Formula  Space group  Theory  Result
In4GeS4  Pa-3  derived from HSE06, and from the study of self-trapping (r²SCAN, with the carrier's self-interaction removed), with any spin-orbit correction  calculated Eg (incl. any SOC shift) − STH level depth 1.54 eV
CdRbBr3 (120) surface  Pnma  DFT-r2SCAN  IP 6.93 eV